Calculated properties

Formula, Space group, System, Method, Remark, Substitution energy [eV]
gamma-Na2MoO4, -, "Cr dopant on a Mo site, 1 of 4 replaced", HSE06 hybrid DFT, -, 1.91
Co2In3, No. 164, "Zn dopant on a Co site, 1 of 12 replaced", DFT (PBEsol), -, -0.24
TaRhCo4, F-43m, "Sc substituting for Ta, 1 in 4", optB86b-vdW, doubtful: it includes the strain energy of another functional's geometry, -0.20
Ti2Rh, I4/mmm, "Hf substituting for Rh, 1 in 9", r2SCAN meta-GGA, -, 3.28
Co4NiAg3, No. 25, "Fe dopant on a Ni site, 1 of 4 replaced", DFT (PBEsol), -, -0.13
CeNiAs, No. 187, "Al dopant on an As site, 1 of 8 replaced", TM, doubtful: it includes the strain energy of another functional's geometry, 2.43
γ-TiAl, No. 123, "Ru dopant on a Ti site, 1 of 16 replaced", HSE06 hybrid DFT, -, -0.10
KNaLi2S2, No. 99, "Sr dopant on a K site, 1 of 4 replaced", MACE-MPA-0+D3(BJ) (machine-learned potential), -, -0.78
Sr2SbBr, No. 166, "Sn dopant on a Sb site, 1 of 7 replaced", DFT (PBEsol), -, 1.87
MnCo2Ge, No. 225, "Be dopant on a Mn site, 1 of 8 replaced", DFT (PBEsol), -, -0.12
HfNi2Si2, I4/mmm, "Ge substituting for Si, 1 in 18", HSE06 hybrid DFT, -, 0.68
GdCoSi3, No. 107, "Bi dopant on a Si site (5-fold site), 1 of 15 replaced", DFT (PBEsol), -, 2.17
Ga7BAs4Sb4, No. 38, "S dopant on an As site (site 1 of 3), 1 of 8 replaced", DFT (PBEsol), -, 0.10
Ga7Te10, No. 155, "Hg dopant on a Ga site (site 1 of 3), 1 of 14 replaced", DFT (PBEsol), -, 0.72
CsCl-type PdAl, -, "Co dopant on an Al site, 1 of 16 replaced", r2SCAN meta-GGA, doubtful, 1.45
A15 Cr3Si, -, "As dopant on a Cr site, 1 of 24 replaced", vdW-DF-cx, doubtful: it includes the strain energy of another functional's geometry, 2.35